3C-silicon carbide (#216), Cu incorporated on the C sublattice, neutral charge state, spin magnetic moment 3 μ_B | HSE06 (partly with r²SCAN force constants) + T-matrix and Boltzmann transport (remark: the same calculation in r2SCAN missed its lab check; leaves out scattering by the defect's spin or reorientation; may not be converged in the phonon mesh; from a small supercell, whose images affect the defect strongly) | 300 K lattice thermal conductivity at a defect density of 1E17 cm-3: 537 W m⁻¹ K⁻¹ | 300 K lattice thermal conductivity at a defect density of 1E18 cm-3: 510 W m⁻¹ K⁻¹ | lattice heat conductivity for 1 × 10¹⁹ defects per cubic centimeter at 300 K: 408 W m⁻¹ K⁻¹ | lattice contribution to the thermal conductivity at 300 K with 1 × 10²⁰ defects per cm³: 214 W m⁻¹ K⁻¹
ZnInGaO4 (indium gallium zinc oxide) (#160), Mn incorporated on the Zn sublattice, ordered structure, charge state +1, 4 unpaired electrons, phonon-carrier scattering neglected, defect concentration 1×10²⁰ cm⁻³, directionally averaged | HSE06 (partly with r²SCAN force constants) + T-matrix and Boltzmann transport (remark: the same calculation in r2SCAN missed its lab check on dopants that give free carriers; leaves out scattering by the defect's spin or reorientation; the real, disordered material conducts heat much less well) | κ_lat at 300 K with the defects modeled as pure mass disorder: 24.5 W m⁻¹ K⁻¹